Calculated properties

We ran LAK on Fr2SbAs2 [C2/m] (remark: doubtful: it includes the strain energy of another functional's geometry) and found that its ΔH_f is -0.45 eV per atom. We ran HSE on Nb₃ZrC₃ [R3m] (remark: doubtful: it includes the strain energy of another functional's geometry) and found that its ΔH_f is -0.65 eV per atom. We ran MS-PBEl on an atomically thin sheet of silicon monotelluride (SiTe) [P3̄m1] (1-layer) (remark: doubtful: it includes the strain energy of another functional's geometry) and found that its ΔH_f is 0.09 eV per atom. We ran optB88-vdW on SnSc₃O [P4/mbm] (remark: doubtful: it includes the strain energy of another functional's geometry) and found that its ΔH_f is -1.68 eV per atom.